Q: What does optB86b-vdW give for tetragonal Sc3Co2Ga (P4/mmm) (-1.2% [001] uniaxial strain)?
A: The density of states N(E) averaged over approximately E_F ± 0.2 eV is 0.513 states/eV per atom, the spin polarisation near the Fermi level is 28.19 % and the largest local spin magnetic moment μ_spin is 0.627 Bohr magnetons.